Calculated properties

N_O-H complex near the a-Al2O3/a-InGaZnO4 interface, 6.5 Å into the amorphous InGaZnO4 from interface 1 / HISS (remark: one site in one model; a metastable level in HSE06; the glass itself may hold the carrier; the passivant doesn't stay bonded at the defect; includes a wider rearrangement of the stack; an unsure charge correction; its depth differs with its charge; the same calculation in HSE06 missed its lab check) / (+6/+5) charge transition level above the a-InGaZnO4 VBM: 2.59 eV / (+5/+4) charge transition level above the a-InGaZnO4 VBM: 2.74 eV
near-interfacial Cl_i defect in an a-SiO2/a-InGaZnO4 stack, 0.1 Å into the amorphous InGaZnO4 from interface 2, bonded to 1 O at charge +1, bonded to 1 In + 1 Si at charge -1 / hybrid DFT (HSE06) (remark: one site in one model; a metastable level; the glass itself may hold the carrier; this method missed its lab check) / (+1/0) charge transition level above the a-InGaZnO4 VBM: 1.98 eV / depth of the (+1/0) defect level below the conduction band edge of amorphous InGaZnO4: 0.65 eV / (+1/0) charge transition level above the a-SiO2 VBM: 3.14 eV / depth of the (+1/0) defect level below the conduction band edge of amorphous SiO2: 4.34 eV / (0/-1) charge transition level above the a-InGaZnO4 VBM: 0.98 eV / depth of the (0/-1) defect level below the conduction band edge of amorphous InGaZnO4: 1.64 eV